Calculated properties

* gas-phase dissociative electron attachment e⁻ + Pt(MeCp)Me2(NH2) → Pt(MeCp)Me2 + NH2⁻: B2GP-PLYP-D3(BJ)//ωB97X-D3(BJ) (remark: not checked against measurements) thermodynamic energy threshold E_thr at 0 K 1.55 eV
* bare non-crystalline InGaZnO4, one impact of a neutral 15 eV Ar atom, target at 0 K, bombarded at normal incidence, line of incidence 0.86 Å from O (2.0 Å below the surface) and 1.02 Å from Zn (2.0 Å below), depth zero at the highest host atom, negative on the vacuum side: r2SCAN molecular dynamics (remark: the total energy wasn't well conserved; one trajectory, not a mean; a learned potential made the glass) potential energy change ΔV at 64.7 fs along the trajectory 5.33 eV, potential energy change ΔV at 82.7 fs along the trajectory 6.79 eV, potential energy change ΔV at 100.7 fs along the trajectory 6.57 eV, potential energy change ΔV at 118.7 fs along the trajectory 6.65 eV, potential energy change ΔV at 136.7 fs along the trajectory 7.08 eV, potential energy change ΔV at 178.7 fs along the trajectory 6.11 eV
* OH-terminated m-HfO2(001) (7.6 bridging OH nm⁻²), O atom (bonded to C, and to Hf of the surface; accepting an H bond from O) of intact adsorbed hexafluoroacetylacetone (enol), at a coverage of 0.95/nm²: HSE06 ΔSCF on r2SCAN+rVV10 geometries (remark: not checked against measurements; at best metastable, as a reacted form is lower) core-level O 1s binding-energy shift relative to O bonded to C in gaseous Hhfac -2.42 eV
* reaction Si(SiH3)(OH)2-SiH3 + H2O (Si-Si cleavage, aqueous, Si cluster model), 1 extra explicit H2O, pure water with no added etchant, stepwise via adduct: r2SCAN-D4/SMD//B3LYP-D4 (remark: this method missed its lab check; the change with temperature is unreliable) log10 k (Eyring, per bond, k in s⁻¹, 80 °C, pure water) -4.1, log10 k (Eyring, per bond, k in s⁻¹, 160 °C, pure water) -2.2
* reaction SiH3CH3* → CH3* + SiH3* on Si-terminated tetragonal MoSi2(112) precovered with 5.6 I per nm², supercell area of 1.24 nm²: r2SCAN+rVV10//rev-vdW-DF2 (remark: the same calculation in rev-vdW-DF2 missed its lab check on clean surfaces' barriers; the surface itself rearranges; the barrier may be far too high, as the path may not begin at the reactant's lowest pose; the layer rearranges into a higher form than its reference, and a lower one may exist; the search may have missed a lower arrangement of the layer) reaction barrier measured from the adsorbed reactant 2.27 eV, transition-state energy relative to the separately adsorbed products 2.02 eV
* amorphous In-Zn oxide (In:Zn = 1:2), O atom (bonded to 1 In and 3 Zn; 3.93 Å from the defect) at an O vacancy (charge +2; the missing O was bonded to 2 In and 2 Zn; nearest metals Zn at 2.2 Å, In at 2.5 Å, In at 2.6 Å, Zn at 2.7 Å and Zn at 3.1 Å): r2SCAN (remark: not checked against measurements; a learned potential made the glass; without the cell's charged background, about 0.2 eV higher per unit of positive charge; with the core hole its sign may differ) O 1s binding energy shift in the initial-state approximation, relative to the O mean in the pristine film 0.09 eV, initial-state O 1s core-level shift (CLS) from the same atom's binding energy in the pristine structure 0.26 eV
* gas-phase Ir(hfac)(CO) + CH4 oxidative addition yielding IrH(hfac)(CH3)(CO), hfac: hexafluoroacetylacetonate: ωB97M-V//ωB97X-D3(BJ) ratio of the Eckart tunneling-corrected to the uncorrected rate constant for the highest TS at 100 °C 1, ratio of the Eckart tunneling-corrected to the uncorrected rate constant for the highest TS at 200 °C 1, ratio of the Eckart tunneling-corrected to the uncorrected rate constant for the highest TS at 300 °C 1, ratio of the Eckart tunneling-corrected to the uncorrected rate constant for the highest TS at 400 °C 1
* PtAl2 (Fm-3m), Br trapped at a vacancy of Pt, Br next to 8 Al: PBEsol on rescaled r2SCAN geometries (remark: not checked against measurements; the lowest interstitial has a host atom off its site, which may take a high barrier to reach; in the undisturbed crystal it would dissolve less, bind to vacancies much more strongly and perhaps move faster) binding energy Eb between the vacancy and the Br interstitial (zero-point vibrations omitted, positive if binding is favourable) 2.11 eV, zero-point-corrected vacancy binding energy E_bind of interstitial Br (ZPE from r2SCAN, positive when binding is favorable) 2.11 eV
* single Co adatom on a coherently strained Mo bilayer on a substrate of Ta(110): r2SCAN+rVV10 (remark: the added element's arrangement is assumed) nearest-neighbour distance to Mo at the preferred adsorption site 2.39 Å, vertical distance above the outermost atom of the clean surface, at the minimum-energy site 1.65 Å, Bader charge at the most stable site -0.31 e, adatom spin moment magnitude (Hirshfeld) at the preferred adsorption site 1.98 μ_B
* aqueous cleavage of the Si-O bond of Si(CH=CH2)(CH3)2-OSiH3 (a cluster model of a silylated oxide or low-k film) by H3PO4, 3 extra explicit H2O, [etchant] = 1 M, direct route, no adduct: r2SCAN-D4/SMD//B3LYP-D4 (remark: this method missed its lab check) G(reactant complex) − G(separated reactants) at 25 °C 23.1 kJ mol⁻¹, free-energy barrier from the separated reactants for forming one Si–O bond and cleaving another Si–O bond with 3 hydrogen transfers at 25 °C 95.6 kJ mol⁻¹, G(product complex) − G(separated reactants) at 25 °C 11.6 kJ mol⁻¹
* the gas-phase ion-pair formation e⁻ + HfBr(NMe2)3 → HfBr(NMe2)2⁻ + NMe2⁺ (rearranged) + e⁻: PBE0-D3(BJ)//ωB97X-D3(BJ) (remark: not checked against measurements) thermodynamic energy threshold E_thr at 0 K 9.58 eV
* gas-phase ion-pair formation e⁻ + Fe(iPr-amd)2 → Fe(iPr-amd)⁺ + iPr-amd⁻ + e⁻, iPr-amd: N,N'-diisopropylacetamidinato: B2GP-PLYP-D3(BJ)//ωB97X-D3(BJ) (remark: not checked against measurements) thermodynamic energy threshold E_thr at 0 K 8.17 eV
* inward hopping of F atoms at the Ti5Si3(0001) surface with Si/Ti termination, most weakly bound F adatom at a coverage of 4.2 atoms/nm² (2 per cell), the rest remaining adsorbed, from its most stable surface site to its most stable subsurface site within 2.15 Å of the surface: BEEF-vdW + harmonic transition-state theory on rescaled rev-vdW-DF2 geometries and vibrations (remark: not checked against measurements; the saddle leads to a state with another adatom moved) decimal logarithm of the rate constant k in reciprocal seconds at 200 °C -5.0, decimal logarithm of the rate constant k in reciprocal seconds at 300 °C -2.0, decimal logarithm of the rate constant k in reciprocal seconds at 400 °C 0.2
* (2×2) phase of fcc-site O on Ir(111) at 1/4 ML coverage, Ti atom (in I3Ti; bonded to 3 I, and to O and 2 Ir of the surface) of reacted TiI4 (split into I3Ti (on Ir and O) and I (on Ir)), at a coverage of 0.98/nm²: r2SCAN+rVV10 (remark: other products may be lower) smallest bonded Ti–I distance 2.65 Å, distance from Ti to its farthest bonded I neighbor 2.92 Å, titanium–oxygen bond distance to the surface 1.71 Å, shortest Ti–Ir_surf bond distance 2.64 Å, longest adsorbate–surface Ti–Ir bond 3.37 Å, perpendicular height above the outermost heavy atom of the adsorbate-free substrate 1.3 Å
* Ir on Ta's site in amorphous Ta50N32O18, mean over sites: RPBE on r2SCAN geometries (remark: not checked against measurements; a learned potential made the glass; only 2 sites gave a value; sites were chosen for an easy hop of the host's atom) E_bind to an adjacent Ta vacancy (> 0 for attraction) -0.15 eV
* interstitial H in a non-crystalline In-Sn-Zn mixed oxide (In:Sn:Zn = 1:1:1 by moles of metal), sample #2 (150 atoms), Fermi level at the CBM, relative to ½H2: HISS (remark: a learned potential made the glass; the activation energy is too high, to judge by measurements on In-Ga-Zn oxides) E_f + Em (lowest formation energy, long-range migration barrier), q = +1 0.32 eV
* the reaction HCHO* → CH2* + O* on Ru(0001) precovered with 2.9 CH2CHCH2 per nm², 1.02 nm² cell: optB88-vdW//rev-vdW-DF2 (remark: the same calculation in rev-vdW-DF2 missed its lab check on clean surfaces' barriers) reaction barrier measured from the adsorbed reactant 0.72 eV, transition-state energy relative to the separately adsorbed products 1.76 eV, change in apparent activation energy relative to the clean surface, both measured from the gas phase -0.12 eV
* Ni2Al3 (P-3m1), nitrogen atoms randomly occupying nickel lattice sites, 15% of Ni sites, equivalent to 6.0 per 100 total lattice sites: PBEsol (remark: many defects may have changed form on relaxing) g(EF), electronic density of states per atom at the Fermi level 0.28 states/(eV atom)
* Ge(111), with one Cl on each top Ge atom, after adsorbing 9.6 Cl per nm², reaction HCl(g) → Cl(surface) + 1/2 H2(g), 1.25 nm² cell: RPBE//r2SCAN+rVV10 (remark: r2SCAN+rVV10 missed its lab check on metals; a rebuilt layer, which a real surface needn't reach) mean reaction energy between zero coverage and this coverage -0.04 eV
* O-covered Ag(111) at a coverage of 4.6 O atoms/nm², starting from the clean surface, reaction 1/2 O2(g) → O(surface), 0.86 nm² supercell: rev-vdW-DF2//r2SCAN+rVV10 (remark: r2SCAN+rVV10 missed its lab check; a rebuilt layer, which a real surface needn't reach) mean reaction energy between zero coverage and this coverage -0.49 eV, coverage-averaged reaction energy, 3.5 nm⁻² → this coverage -0.50 eV
* amorphous indium gallium zinc oxide with an atomic ratio of In:Ga:Zn = 4:1:1, O atom (bonded to 2 In and 1 Ga at 1.81 to 2.22 Å), sample 5, generated by quenching, no defect introduced: r2SCAN with semicore states (remark: such values missed their lab check; a learned potential made the glass) ¹⁷O quadrupole coupling constant (C_Q) 4.43 MHz
* SiH2I2(ads) → SiHI2(ads) + H(ads) on iPr-amd-precovered (1.3 nm⁻²) Ni/Si-terminated NiSi(111), 1.54 nm² cell, iPr-amd: N,N'-diisopropylacetamidinate: r2SCAN+rVV10//rev-vdW-DF2 (remark: not checked against measurements; an adsorbed state may be short-lived) reaction energy at infinite separation of the adsorbed species -1.44 eV
* thermal atomic layer deposition of rhodium on Rh(211) with (EtCp)Rh(CHD) followed by O2 and then H2, doses: 10 Pa for 2 s then 100 Pa for 10 s then 100 Pa for 10 s, with 5 s purges, chd: 1,3-cyclohexadiene: a mean-field microkinetic model on RPBE//rev-vdW-DF2 (worse than guessing on published processes) (remark: this model missed its lab check; every site acts as a step edge in the model; the precursor already loosens a ligand as it lands; the model has no sink for the precursor's carbon, so any that stays limits growth; saturation is unsure, as dense layers rebuild the surface; self-limited growth; growth that counts as self-limited may still rise with the dose) net Rh growth per cycle at 100 °C 2.2 atoms/nm²
* TiSi2 (Cmcm), unsupported Ø 0.78 nm nanowire with [001] axial orientation, made, 12-atom Ti4Si8 repeat unit: PBEsol on rescaled r2SCAN geometries g(EF), electronic density of states per atom at the Fermi level 0.750 states/(eV atom)
* wurtzite AlN co-doped with Li (8.33% of cation sites) and Hf (16.7% of cation sites), zero external stress, single Al36Hf8Li4N48 SQS cell, lowest-lying free (unconstrained) switching path found, 48-f.u. cell: r2SCAN+rVV10 V‡ per cation site 22.50 Å³, c/a (TS) 1.548, calculated energy band gap (at the transition state) 1.57 eV
* hexagonal La2O3 (P-3m1), Zr on La's site next to interstitial O, in its lowest form at each charge: DD-r2SCAN (remark: the supercell may bias an open shell's anisotropy; not checked against measurements) gradient of formation energy against tensile biaxial strain, (001) plane, charge +2, p-type limit (EF at VBM) 63 meV/%, dE_f/dε for uniaxial stress ∥ [100] (ε > 0 in tension, q = +2, EF = E_VBM, min. over orientations) -34 meV/%, maximum strain derivative of the defect formation energy over orientations, uniaxial tension along [100], charge state +2, Fermi level at the VBM 64 meV/%
* α-cristobalite SiO2(101) surface with 4.9 single silanol groups/nm², reaction O-GaEt(OH)* + H2O → O-Ga(OH)2* + C2H6 (co-reactant's ligand exchange; following O-H* + GaEt3 → O-GaEt2* + C2H6 and then O-GaEt2* + H2O → O-GaEt(OH)* + C2H6; the grafted Ga is bonded to one O and one OH of the surface), cell area 1.63 nm²: r2SCAN+rVV10 (remark: includes a rearrangement of the surface) ZPE correction to E_ads (before reaction) 0.13 eV
* Si, Pt-Sb pair (Pt(Si)–Sb(Si)), N↑ − N↓ equivalent to 0 μB at q = +1 and 1 μB at q = 0: HSE06 (remark: such values missed their lab check) Franck–Condon shift dFC in charge state +1, from the geometry of charge state 0 0.14 eV, dimensionless Huang–Rhys coupling constant S for the defect relaxing in charge state +1 from its charge 0 geometry 8.3, effective harmonic phonon energy of the q = +1 potential energy curve in the +1/0 configuration coordinate diagram 17 meV, Franck–Condon shift dFC in charge state 0, from the geometry of charge state +1 0.14 eV, dimensionless Huang–Rhys coupling constant S for the defect relaxing in charge state 0 from its charge +1 geometry 8.3, effective harmonic phonon energy of the q = 0 potential energy curve in the +1/0 configuration coordinate diagram 16 meV
* AlN with dual cation substitution by Mg (16.7%) and Hf (16.7%) in the layered-hexagonal (h-BN-type) phase, layers held planar, film constrained in plane to the (0001) net of the wurtzite phase, equibiaxial strain -1%, alloy modeled by one Al32Mg8Hf8N48 SQS: LDA (remark: not checked against measurements) a-axis lattice parameter 3.186 Å, unit-cell edge c 4.498 Å
* monoclinic ZrO2 (P21/c), Si on Zr's site next to Y on Zr's site, charge 0, spin 1/2, about C1 symmetry, nucleus: O with 3 Zr at 2.12 to 2.27 Å and 1 O at 2.18 Å, with the most spin: r2SCAN on HSE06 geometries (remark: a lower, rearranged state exists) e²qQ/h for ¹⁷O -9.18 MHz, site spin magnetisation (Voronoi-cell integration) 0.582 electrons
* InP (F-43m), In on P's site at the In core of the 30° Shockley partial, Burgers vector 1/6⟨112⟩, line along ⟨110⟩, glide plane (111), core structure: glide set, with its core atoms paired along the line, one defect per 16.7 Å of line: r2SCAN (remark: this method missed its lab check in Si) binding energy to the dislocation (positive = attractive) at a Fermi level 0.56 eV above the VBM 1.19 eV, binding energy to the dislocation (positive = attractive) at a Fermi level 1.01 eV above the VBM 0.93 eV
* e + CoCl2(THF) → CoCl(THF)⁻ + Cl (gas-phase dissociative attachment, anion as a weakly bound complex of fragments), thf: tetrahydrofuran: r2SCAN-D4//ωB97X-D3(BJ) (remark: not checked against measurements) thermodynamic energy threshold E_thr at 0 K 3.42 eV